a-InGaZnO4 cooled at a rate of 3 × 10¹² K/s, O atom (neighbours Ga at 1.88 Å (which has 4 O), Zn at 2.00 Å (3 O), Zn at 2.10 Å (4 O), In at 2.18 Å (5 O); 2.97 Å from the defect) at an O vacancy (charge +2; the missing O was bonded to 1 In, 1 Ga and 2 Zn; nearest metals Zn at 2.2 Å, In at 2.5 Å, Ga at 2.7 Å, Zn at 3.0 Å and In at 3.5 Å) by LAK with a full core hole on r2SCAN geometries (remark: such values missed their lab check; a learned potential made the glass; includes a lasting rearrangement of the glass) => O K-edge absorption onset shift relative to the same atom without the defect 0.20 eV, change in oxygen K-edge X-ray absorption centroid energy from that of the same atom without the defect -0.01 eV
non-crystalline In-Zn oxide of metal composition In:Zn = 1:3, O atom (of those within 4 Å) whose 1s level changes most at an O vacancy (charge +2) by r2SCAN with a full core hole (remark: such values missed their lab check; a learned potential made the glass; some sites include a lasting rearrangement of the glass) => mean change in the oxygen K-edge X-ray absorption onset energy of the same atom on introducing the defect (4 sites coordinated to 2 In and 2 Zn) -0.18 eV, mean change in the oxygen K-edge X-ray absorption onset energy of the same atom on introducing the defect (6 sites coordinated to 1 In and 3 Zn) 0.12 eV, shift of the onset of the O K-edge absorption (relative to the same atom without the defect, mean over the 3 sites where it's bonded to 4 Zn) -0.47 eV, site-averaged oxygen K-edge X-ray absorption centroid shift (16 sites, each referenced to the same atom without the defect) -0.05 eV, defect-induced shift of the O K-edge XAS centroid for the same atom (lowest of 16 sites) -0.39 eV, defect-induced shift of the O K-edge XAS centroid for the same atom (highest of 16 sites) 0.33 eV
non-crystalline In-Ga oxide of metal composition In:Ga = 3:1, O atom (of a hydroxyl; neighbours In at 2.18 Å (which has 5 O), In at 2.25 Å (5 O), In at 2.29 Å (6 O); H at 1.007 Å; 1.01 Å from the defect) at interstitial H (charge +1; as a hydroxyl; nearest metals In at 2.5 Å, In at 2.7 Å, In at 2.7 Å, Ga at 2.8 Å and Ga at 2.9 Å) by LAK with a full core hole on r2SCAN geometries (remark: such values missed their lab check; a learned potential made the glass; includes a lasting rearrangement of the glass) => O K-edge absorption onset shift relative to the same atom without the defect 2.00 eV, change in oxygen K-edge X-ray absorption centroid energy from that of the same atom without the defect 1.51 eV
non-crystalline In–Ga–Zn oxide with [In]:[Ga]:[Zn] = 4:2:3, O atom (of a hydroxyl; neighbours Zn at 1.89 Å (which has 4 O), Zn at 1.93 Å (4 O); H at 0.977 Å; 0.98 Å from the defect) at interstitial H (charge +1; as a hydroxyl; nearest metals Zn at 2.4 Å, Zn at 2.5 Å, Zn at 2.6 Å, In at 2.8 Å and In at 3.6 Å) by r2SCAN with half a core hole (remark: such values missed their lab check; a learned potential made the glass; includes a lasting rearrangement of the glass) => O K-edge absorption onset shift relative to the same atom without the defect 2.36 eV, change in oxygen K-edge X-ray absorption centroid energy from that of the same atom without the defect 1.58 eV
non-crystalline In-Ga oxide of metal composition In:Ga = 1:1, O atom (neighbours In at 2.14 Å (which has 5 O), In at 2.19 Å (6 O), In at 2.23 Å (6 O), In at 2.26 Å (6 O); 2.36 Å from the defect) at an O vacancy (charge +2; the missing O was bonded to 2 In and 1 Ga; nearest metals In at 2.1 Å, Ga at 2.5 Å, In at 2.6 Å, In at 3.2 Å and In at 3.3 Å) by LAK with a full core hole on r2SCAN geometries (remark: such values missed their lab check; a learned potential made the glass; includes a lasting rearrangement of the glass) => O K-edge absorption onset shift relative to the same atom without the defect 0.04 eV, change in oxygen K-edge X-ray absorption centroid energy from that of the same atom without the defect -0.17 eV
non-crystalline In-Zn oxide of metal composition In:Zn = 1:1, O atom (neighbours Zn at 1.94 Å (which has 3 O), Zn at 2.03 Å (4 O), Zn at 2.04 Å (4 O), In at 2.10 Å (5 O); 1.7 Å from the defect) at an O vacancy (charge +2; the missing O was bonded to 1 In and 3 Zn; nearest metals Zn at 2.0 Å, Zn at 2.2 Å, Zn at 2.5 Å, In at 2.6 Å and Zn at 3.4 Å) by r2SCAN with a full core hole (remark: such values missed their lab check; a learned potential made the glass) => O K-edge absorption onset shift relative to the same atom without the defect 0.36 eV, change in oxygen K-edge X-ray absorption centroid energy from that of the same atom without the defect 0.06 eV
non-crystalline In2O3, O atom (neighbours In at 2.09 Å (which has 6 O), In at 2.14 Å (5 O), In at 2.17 Å (6 O), In at 2.20 Å (5 O); 3.01 Å from the defect) at an O vacancy (charge 0; the missing O was bonded to 4 In; nearest metals In at 1.6 Å, In at 1.8 Å, In at 2.2 Å, In at 2.5 Å and In at 3.6 Å) by r2SCAN with a full core hole (remark: such values missed their lab check; a learned potential made the glass) => O K-edge absorption onset shift relative to the same atom without the defect -0.28 eV, change in oxygen K-edge X-ray absorption centroid energy from that of the same atom without the defect 0.45 eV
non-crystalline In–Ga–Zn oxide with [In]:[Ga]:[Zn] = 5:1:3, O atom (neighbours In at 2.07 Å (which has 5 O), In at 2.09 Å (6 O), In at 2.20 Å (6 O); 3.6 Å from the defect) at an O vacancy (charge 0; the missing O was bonded to 2 In, 1 Ga and 1 Zn; nearest metals In at 1.6 Å, In at 2.0 Å, Zn at 2.5 Å, Ga at 2.8 Å and Zn at 3.6 Å) by r2SCAN with a full core hole (remark: such values missed their lab check; a learned potential made the glass) => O K-edge absorption onset shift relative to the same atom without the defect -0.59 eV, change in oxygen K-edge X-ray absorption centroid energy from that of the same atom without the defect 0.13 eV
non-crystalline In–Ga–Zn oxide with [In]:[Ga]:[Zn] = 3:1:2, O atom (neighbours Zn at 1.94 Å (which has 3 O), Zn at 1.97 Å (4 O), Zn at 1.99 Å (4 O), Zn at 2.00 Å (4 O); 3.18 Å from the defect) at an O vacancy (charge 0; the missing O was bonded to 1 In, 1 Ga and 2 Zn; nearest metals Ga at 1.8 Å, Zn at 1.9 Å, Zn at 2.4 Å, In at 2.5 Å and In at 3.4 Å) by r2SCAN with a full core hole (remark: such values missed their lab check; a learned potential made the glass) => O K-edge absorption onset shift relative to the same atom without the defect -0.50 eV, change in oxygen K-edge X-ray absorption centroid energy from that of the same atom without the defect 0.05 eV
non-crystalline In–Ga–Zn oxide with [In]:[Ga]:[Zn] = 2:1:1, O atom (of a hydroxyl; neighbours Ga at 1.87 Å (which has 4 O), Ga at 1.94 Å (6 O); H at 1.007 Å; 1.01 Å from the defect) at interstitial H (charge +1; as a hydroxyl; nearest metals Ga at 2.3 Å, In at 2.4 Å, Ga at 2.5 Å, Ga at 2.8 Å and In at 3.0 Å) by r2SCAN with half a core hole (remark: such values missed their lab check; a learned potential made the glass) => O K-edge absorption onset shift relative to the same atom without the defect 1.83 eV, change in oxygen K-edge X-ray absorption centroid energy from that of the same atom without the defect 1.43 eV
non-crystalline In–Ga–Zn oxide with [In]:[Ga]:[Zn] = 1:1:2, O atom (of a hydroxyl; neighbours Zn at 1.93 Å (which has 4 O), Zn at 2.05 Å (5 O), Zn at 2.06 Å (4 O); H at 0.984 Å; 0.98 Å from the defect) at interstitial H (charge +1; as a hydroxyl; nearest metals Zn at 2.3 Å, Zn at 2.6 Å, Zn at 2.6 Å, In at 2.7 Å and In at 2.8 Å) by LAK with a full core hole on r2SCAN geometries (remark: such values missed their lab check; a learned potential made the glass) => O K-edge absorption onset shift relative to the same atom without the defect 1.96 eV, change in oxygen K-edge X-ray absorption centroid energy from that of the same atom without the defect 0.97 eV
non-crystalline In–Ga–Zn oxide with [In]:[Ga]:[Zn] = 4:1:1, O atom (neighbours Ga at 1.86 Å (which has 4 O), Zn at 2.03 Å (4 O), Zn at 2.07 Å (4 O), In at 2.30 Å (4 O); 2.62 Å from the defect) at an O vacancy (charge 0; the missing O was bonded to 1 In, 1 Ga and 2 Zn; nearest metals Ga at 1.6 Å, In at 1.7 Å, Zn at 2.4 Å, Zn at 2.5 Å and Zn at 3.5 Å) by LAK with a full core hole on r2SCAN geometries (remark: such values missed their lab check; a learned potential made the glass) => O K-edge absorption onset shift relative to the same atom without the defect 0.02 eV, change in oxygen K-edge X-ray absorption centroid energy from that of the same atom without the defect 0.18 eV
non-crystalline In–Ga–Zn oxide with [In]:[Ga]:[Zn] = 1:3:6, O atom (neighbours Ga at 1.86 Å (which has 4 O), Zn at 1.96 Å (4 O), In at 2.15 Å (6 O); 2.49 Å from the defect) at an O vacancy (charge +2; the missing O was bonded to 1 Ga and 3 Zn; nearest metals Zn at 2.1 Å, Ga at 2.3 Å, Zn at 2.5 Å, Zn at 2.6 Å and Zn at 3.1 Å) by r2SCAN with a full core hole (remark: such values missed their lab check; a learned potential made the glass; includes a lasting rearrangement of the glass) => O K-edge absorption onset shift relative to the same atom without the defect -0.31 eV, change in oxygen K-edge X-ray absorption centroid energy from that of the same atom without the defect 0.30 eV
non-crystalline Ga2O3, O atom (neighbours Ga at 1.76 Å (which has 4 O), Ga at 1.84 Å (4 O), Ga at 2.31 Å (5 O); 2.77 Å from the defect) at an O vacancy (charge +2; the missing O was bonded to 3 Ga; nearest metals Ga at 2.1 Å, Ga at 2.4 Å, Ga at 3.0 Å, Ga at 3.2 Å and Ga at 3.5 Å) by r2SCAN with half a core hole (remark: such values missed their lab check; a learned potential made the glass; the structure isn't a minimum in HSE06; includes a lasting rearrangement of the glass) => O K-edge absorption onset shift relative to the same atom without the defect 0.00 eV, change in oxygen K-edge X-ray absorption centroid energy from that of the same atom without the defect 0.03 eV
non-crystalline In–Ga–Zn oxide with [In]:[Ga]:[Zn] = 1:1:4, O atom (neighbours Zn at 1.87 Å (which has 4 O), Zn at 1.89 Å (4 O), Zn at 1.89 Å (5 O); 1.98 Å from the defect) at an O vacancy (charge +2; the missing O was bonded to 1 Ga and 3 Zn; nearest metals Zn at 1.8 Å, Zn at 2.3 Å, Zn at 2.3 Å, Ga at 2.3 Å and Ga at 3.2 Å) by r2SCAN with half a core hole (remark: such values missed their lab check; a learned potential made the glass; includes a lasting rearrangement of the glass) => O K-edge absorption onset shift relative to the same atom without the defect -0.30 eV, change in oxygen K-edge X-ray absorption centroid energy from that of the same atom without the defect -0.12 eV
non-crystalline In–Ga–Zn oxide with [In]:[Ga]:[Zn] = 2:2:1, O atom (of a hydroxyl; neighbours Ga at 1.86 Å (which has 4 O), In at 2.31 Å (6 O), Zn at 2.39 Å (5 O); H at 0.973 Å; 0.97 Å from the defect) at interstitial H (charge +1; as a hydroxyl; nearest metals Ga at 2.4 Å, In at 2.5 Å, Zn at 2.8 Å, Ga at 2.9 Å and In at 3.4 Å) by LAK with a full core hole on r2SCAN geometries (remark: such values missed their lab check; a learned potential made the glass) => O K-edge absorption onset shift relative to the same atom without the defect 1.99 eV, change in oxygen K-edge X-ray absorption centroid energy from that of the same atom without the defect 0.82 eV
non-crystalline In–Ga–Zn oxide with [In]:[Ga]:[Zn] = 10:1:1, O atom (neighbours In at 2.08 Å (which has 5 O), In at 2.17 Å (5 O), In at 2.31 Å (6 O), In at 2.42 Å (6 O); 2.47 Å from the defect) at an O vacancy (charge +2; the missing O was bonded to 4 In; nearest metals In at 2.3 Å, In at 2.4 Å, In at 2.4 Å, In at 2.8 Å and In at 3.4 Å) by LAK with a full core hole on r2SCAN geometries (remark: such values missed their lab check; a learned potential made the glass) => O K-edge absorption onset shift relative to the same atom without the defect -0.95 eV, change in oxygen K-edge X-ray absorption centroid energy from that of the same atom without the defect 0.44 eV
non-crystalline In–Ga–Zn oxide with [In]:[Ga]:[Zn] = 2:1:2, O atom (neighbours Ga at 1.83 Å (which has 4 O), Ga at 1.95 Å (5 O), In at 2.21 Å (6 O); 3.92 Å from the defect) at an O vacancy (charge 0; the missing O was bonded to 2 In, 1 Ga and 1 Zn; nearest metals Zn at 1.5 Å, In at 1.9 Å, Ga at 2.5 Å, In at 2.6 Å and Zn at 3.1 Å) by r2SCAN with a full core hole (remark: such values missed their lab check; a learned potential made the glass) => O K-edge absorption onset shift relative to the same atom without the defect -0.23 eV, change in oxygen K-edge X-ray absorption centroid energy from that of the same atom without the defect 0.06 eV
non-crystalline In–Ga–Zn oxide with [In]:[Ga]:[Zn] = 1:2:1, O atom (neighbours Ga at 1.84 Å (which has 4 O), Ga at 1.86 Å (4 O), Zn at 1.89 Å (4 O); 2.48 Å from the defect) at an O vacancy (charge +2; the missing O was bonded to 3 Ga; nearest metals Ga at 2.5 Å, Ga at 2.7 Å, Ga at 3.3 Å, Zn at 3.3 Å and Zn at 3.4 Å) by r2SCAN with half a core hole (remark: such values missed their lab check; a learned potential made the glass; includes a lasting rearrangement of the glass) => O K-edge absorption onset shift relative to the same atom without the defect 0.18 eV, change in oxygen K-edge X-ray absorption centroid energy from that of the same atom without the defect -0.21 eV
amorphous In-Ga-Zn oxide (In:Ga:Zn = 5:1:6), O atom (neighbours Zn at 1.96 Å (which has 4 O), Zn at 2.02 Å (4 O), In at 2.09 Å (4 O), Zn at 2.10 Å (4 O); 2.3 Å from the defect) at an O vacancy (charge 0; the missing O was bonded to 2 In and 2 Zn; nearest metals Zn at 2.1 Å, In at 2.3 Å, Zn at 2.3 Å, In at 2.5 Å and Zn at 2.9 Å) by r2SCAN with a full core hole (remark: such values missed their lab check; a learned potential made the glass; it may ionize in a larger cell) => O K-edge absorption onset shift relative to the same atom without the defect -0.30 eV, change in oxygen K-edge X-ray absorption centroid energy from that of the same atom without the defect -0.01 eV